formula  system  method  Au–O_sulfuryl distance [Å]  d(Au–OH2) [Å]
[Au(SO$_{4}$)$_{2}$(H$_{2}$O)$_{2}$]- in aqueous media  square planar, singlet, ligand bound by 2 sulfuryl O; ligand, in any protonation state: sulfate  B3LYP-D4/C-PCM with no outer waters  1.990  2.047